Calculated properties

1. FeMnSe2 in P-4m2, No. 115: HSE06 hybrid DFT (remark: doubtful: it includes the strain energy of another functional's geometry) formation energy per atom -0.2 eV atom⁻¹
2. ordered W0.5Mo0.5Ge0.5Si1.5 in P4/mmm, No. 123: HSE06 hybrid DFT formation energy per atom -0.4 eV atom⁻¹
3. PdZrBa2O6 in Fm-3m, No. 225: r2SCAN+rVV10 (remark: doubtful: it includes the strain energy of another functional's geometry) formation energy per atom -2.7 eV atom⁻¹
4. RhCoZr2 in P4/mmm, No. 123: DFT-LDA (remark: doubtful: it includes the strain energy of another functional's geometry) formation energy per atom -0.5 eV atom⁻¹
5. SnScAg2 in P4/mmm, No. 123: SOGGA formation energy per atom -0.4 eV atom⁻¹
6. AlInSe3 in R32, No. 155: DFT-LDA (remark: doubtful: it includes the strain energy of another functional's geometry) formation energy per atom -0.6 eV atom⁻¹
7. V4GaC2P in P-6m2: DFT (PBEsol) formation energy per atom -0.7 eV atom⁻¹
8. Y2PdNiAl4 in Amm2: LAK (remark: doubtful: it includes the strain energy of another functional's geometry) formation energy per atom -0.7 eV atom⁻¹
9. V2ZnN4 in Fd-3m, No. 227: r2SCAN meta-GGA formation energy per atom -0.6 eV atom⁻¹
10. BiAg3Se4 in P-43m, No. 215: PET-OMAD-S (machine-learned potential) formation energy per atom 0.0 eV atom⁻¹
11. IrScMgSi in F-43m, No. 216: r2SCAN meta-GGA formation energy per atom -0.6 eV atom⁻¹
12. ScInO3 in Pmn21: DFT (PBEsol) formation energy per atom -2.5 eV atom⁻¹
13. ZnBeS2 in Pmc2_1, No. 26: SG4 formation energy per atom -0.9 eV atom⁻¹
14. Lu4SiGe3S4 in I-42m: DFT (PBEsol) formation energy per atom -1.4 eV atom⁻¹
15. Ca5As8 in C2/m, No. 12: rev-vdW-DF2 (remark: doubtful: it includes the strain energy of another functional's geometry) formation energy per atom -0.8 eV atom⁻¹
16. ThLi2Rb2O4 in C2/m, No. 12: r2SCAN meta-GGA formation energy per atom -2.5 eV atom⁻¹
17. Cu2MgB2 in I4/mmm, No. 139: HSE06 hybrid DFT (remark: doubtful: it includes the strain energy of another functional's geometry) formation energy per atom 0.2 eV atom⁻¹
18. ScInAuAl in Pmmm: TM formation energy per atom -0.5 eV atom⁻¹
19. GaInS2 in R3m: MACE-MPA-0 (machine-learned potential) formation energy per atom -0.4 eV atom⁻¹
20. Hf4C3N in Cmmm, No. 65: HSE06 hybrid DFT (remark: doubtful: it includes the strain energy of another functional's geometry) formation energy per atom -1.3 eV atom⁻¹
21. Ru5W in P-62m, No. 189: RPA@r2SCAN formation energy per atom 0.0 eV atom⁻¹
22. SnHf3O8 in P2, No. 3: PBEsol+D3(BJ)-ATM formation energy per atom -3.1 eV atom⁻¹
23. ordered Al0.5Ga1.5SSe2 in Cm, No. 8: PET-MAD-S 1.6 (machine-learned potential) formation energy per atom -0.8 eV atom⁻¹
24. SrLaSbS in R3m: HSE06 hybrid DFT formation energy per atom -1.8 eV atom⁻¹